Computed values

| crystal | symmetry | system | theory | result |
|---|---|---|---|---|
| hexagonal ScTaInC | P-6m2 | - | PBE | lattice constant a 3.237 Å; lattice constant c 14.86 Å |
| orthorhombic InGaP<sub>2</sub> | Pmn2<sub>1</sub> | - | PBEsol | lattice constant a 3.992 Å; lattice constant b 8.022 Å; lattice constant c 5.648 Å; density 4.527 g/cm³; mean distance to the nearest neighbour 2.396 Å; shortest distance between two atoms 2.352 Å |
| orthorhombic zirconium nitride (ZrN) | Cmcm | with -1.5% equibiaxial strain applied parallel to (11-20) | PBEsol | lattice constant a 3.193 Å; lattice constant b 5.400 Å; lattice constant c 5.360 Å |
| rock-salt rubidium bromide | Fm-3m | S atom occupying a Br lattice site (S<sub>Br</sub>), 6.25% S doping | r2SCAN | lattice constant a 6.920 Å; mean distance from the doped site to its 6 nearest neighbours 3.440 Å; change in volume per atom -0.296 % |
| trigonal Cd<sub>5</sub>In<sub>3</sub> | P3m1 | Mg atom occupying a Cd lattice site (Mg<sub>Cd</sub>) (site 4 of 5), 20% Mg doping | PBEsol | lattice constant a 3.208 Å; lattice constant c 20.45 Å; mean distance from the doped site to its 12 nearest neighbours 3.109 Å; change in volume per atom 0.421 % |
| rhombohedral Bi<sub>3</sub>Fe<sub>3</sub>S<sub>8</sub> | R-3m | - | PBE | lattice constant a 7.705 Å; lattice constant c 18.88 Å; density 5.393 g/cm³; mean distance to the nearest neighbour 2.447 Å; mean distance from Fe to its 4 nearest neighbours 2.413 Å |
| α′-Ag<sub>3</sub>In | Pm-3m | Sn atom occupying an In lattice site (Sn<sub>In</sub>), 1 in every 8 substituted | PBE | lattice constant a 4.241 Å; mean distance from the doped site to its 12 nearest neighbours 3.011 Å; change in volume per atom 0.551 % |
| Nb2AlC MAX phase | P63/mmc | In substituting for Al, 1 in 8 | PBEsol | lattice constant a 3.097 Å; lattice constant c 13.91 Å; mean distance from the doped site to its 12 nearest neighbours 3.002 Å; change in volume per atom 1.025 % |
| GaAl5N3P3 | Cm | O substituting for N (site 3 of 3), 1 in 9 | PBEsol | lattice constant a 12.54 Å; lattice constant b 3.489 Å; lattice constant c 8.533 Å; mean distance from the doped site to its 4 nearest neighbours 2.037 Å; change in volume per atom 0.518 % |
| MgZnTe2 | P3m1 | Cl substituting for Te (next to 3 Mg and 1 Zn), 1 in 18 | PBEsol | lattice constant a 4.398 Å; lattice constant c 7.324 Å; mean distance from the doped site to its 4 nearest neighbours 2.863 Å; change in volume per atom 0.105 % |
| rhombohedral Sc<sub>4</sub>AlN<sub>5</sub> | R-3m | O atom occupying a N lattice site (O<sub>N</sub>) (site 3 of 3), 1 in every 20 substituted | PBEsol | lattice constant a 3.104 Å; lattice constant c 37.89 Å; mean distance from the doped site to its 6 nearest neighbours 2.241 Å; change in volume per atom -0.357 % |
| rhombohedral TiCrC<sub>2</sub> | R-3m | - | PBEsol | lattice constant a 2.930 Å; lattice constant c 14.43 Å |